Calculated properties

At the r2SCAN level, SrMgBeN2 [I4mm] shows a heat of formation of -0.74 eV atom⁻¹.